Ag4SrPbO4 [C2, #5] | OFR2 | volume 17.5 Å³/atom
ReFePd [P3m1] | r²SCAN (remark: not the ground state; doubtful) | formation energy 0.37 eV/atom
MgTaRh2 [P4/mmm, #123] | LDA (VWN) | density of states within about 0.2 eV of the Fermi level 0.817 states/eV per atom | mean Fermi velocity 3.330 10⁵ m/s
Ta3In [P4/mmm, #123], -2.4% biaxial strain parallel to (100) | mBEEF | volume 17.8 Å³/atom
PtCd2In [P4/mmm] | MACE-MPA-0 (machine-learned potential) | volume 19.7 Å³/atom
PdAuCu [I4mm, #107] | EAM (force field) (remark: doubtful: it relaxed to a cell whose proportions differ from the given one's by over 8%) | elastic constant C44 66.19 GPa | Poisson's ratio (Hill average) 0.383 | longitudinal speed of sound in a polycrystal 3.829 km/s | transverse speed of sound in a polycrystal 1.669 km/s | elastic Debye temperature 229.5 K
GeSi3 [R-3m, #166] | r²SCAN | lattice constant a 3.885 Å | lattice constant c 38.05 Å | density 3.143 g/cm³ | mean distance to the nearest neighbour 2.365 Å
TaS2 [R-3m], -2.4% uniaxial strain along [1-100] | rVV10 | lowest optical phonon at the zone centre (negative if imaginary) 205.4 cm⁻¹
α-cobalt [P6_3/mmc, #194], uniaxially strained by +2% along [1-100], zero transverse strain | PBEsol (remark: without LO-TO splitting) | highest zone-center phonon 256 cm-1
Pd7PtB4 [Cm] | r²SCAN | mean distance from Pd to its 3 nearest neighbours 2.128 Å | mean distance from Pt to its 3 nearest neighbours 2.085 Å
Mg2AgGaTe4 [I-42m, #121] | AM05 | formation energy -0.48 eV/atom
MgBeCd4Se2Te4 [C2, #5] | OFR2 | hole mass (harmonic mean over directions) 0.271 m_e | energy of mixing from BeCd2SeTe2 and MgCd2SeTe2 in the Imm2 structure -8.923 meV/atom